amorphous HfO2 with 6.7 OH/nm², reaction O-H* + HfCl4 → O-HfCl3* + HCl at a full inhibitor layer of trichloro(propyl)silane (bound by Si(nPr)Cl3 + H* → SiC3H7Cl2* + HCl; 2.5 per nm²), less one molecule per cell,, cell footprint 1.19 nm², gas pressure set to 10 Pa
functional: transition-state theory on r2SCAN+rVV10
remark: not checked against measurements; one patch of a glass that a learned potential made; with estimated vibrations
log10 of the site-normalised net rate (s⁻¹) at 150 °C, parallel reactions not considered: 2.0
log10 of the site-normalised net rate (s⁻¹) at 250 °C, parallel reactions not considered: 3.8
log10 of the site-normalised net rate (s⁻¹) at 350 °C, parallel reactions not considered: 4.1

pristine (100) surface of TiN, reaction MoO2Cl2 → MoO2Cl2* (between the inhibitors) at a full inhibitor layer of butanoic acid (bound by nPrCOOH → C4H7O2* + ½ H2; 5.6 per nm²), less one molecule per cell,, 1.78 nm² supercell
functional: optB88-vdW//r2SCAN+rVV10
remark: not checked against measurements; the top may be a constrained point on the way into the layer
energy of the transition state with respect to the separated reactants: -0.66 eV

clean W(110), reaction HfCl4 → HfCl3* + Cl* at a full inhibitor layer of 1-hexene (bound by BuCHCH2 → C6H11* + ½ H2; 3.4 per nm²), less one molecule per cell,, cell footprint 1.48 nm², gas pressure set to 10 Pa
functional: transition-state theory on r2SCAN+rVV10
remark: not checked against measurements; from a constrained structure, not a true saddle; the inhibitors move aside, over an unknown barrier; the top may be a constrained point on the way into the layer; with estimated vibrations
Arrhenius activation energy of the surface reaction starting from the adsorbed state at 250 °C: 0.05 eV
log10 of the frequency factor for reaction of the adsorbed molecule in s⁻¹ at 250 °C: 11.6

amorphous SiO2 with 4.1 OH/nm², bis(N,N'-diisopropylacetamidinato)cobalt adsorbed, 1.45 nm² supercell
functional: transition-state theory on rev-vdW-DF2//r2SCAN+rVV10
remark: not checked against measurements; one patch of a glass that a learned potential made; the slab has a lower form
activation energy for molecular desorption from the Arrhenius equation at 250 °C: 1.26 eV
log10 of the first-order rate constant for molecular desorption in s⁻¹ at 150 °C: 6.1
log10 of the first-order rate constant for molecular desorption in s⁻¹ at 250 °C: 9.0
log10 of the first-order rate constant for molecular desorption in s⁻¹ at 350 °C: 10.9
log10 of the first-order rate constant for molecular desorption in s⁻¹ at 450 °C: 12.3

clean Ru(0001), reaction Ru(cymene)(chd) → C16H21Ru* + H* (by C-H scission; Ru(cymene)(chd) = (1,3-cyclohexadiene)(p-cymene)ruthenium) at a full inhibitor layer of bis(dimethylamino)dimethylsilane (bound by SiMe2(NMe2)2 → SiC6H17N2* + ½ H2; 1.9 per nm²), less one molecule per cell,, cell footprint 1.57 nm², gas pressure set to 10 Pa
functional: transition-state theory on rev-vdW-DF2//r2SCAN+rVV10
remark: not checked against measurements; a spectator ligand has slipped on or left its metal; assumes that the H is carried off; from a constrained structure, not a true saddle; the top may be a constrained point on the way into the layer; with estimated vibrations
log10 of the site-normalised net rate (s⁻¹) at 150 °C, parallel reactions not considered: 0.4
log10 of the site-normalised net rate (s⁻¹) at 250 °C, parallel reactions not considered: -0.2
log10 of the site-normalised net rate (s⁻¹) at 350 °C, parallel reactions not considered: -0.6

bare Cu(111), HfCl4 adsorbed on a full inhibitor layer of phenylphosphonic acid (bound by PhPO3H2 → PC6H6O3* + ½ H2; 4.7 per nm²), less one molecule per cell,, 1.48 nm² cell
functional: r2SCAN+rVV10
remark: not checked against measurements; it binds more strongly between the inhibitors
E_ads of the molecule (negative = bound): -0.62 eV